D022 NbAl3 (I4/mmm) / LDA / electronic DOS in a window of about ±0.2 eV centered on the Fermi energy: 0.160 states/eV per atom / Fermi velocity averaged over the Fermi surface: 2.914 10⁵ m/s
cesium silver cadmium sulfide CsAgCdS₂ (#119) / BLYP (remark: without LO-TO splitting) / highest-frequency Γ mode without LO–TO splitting: 220 1/cm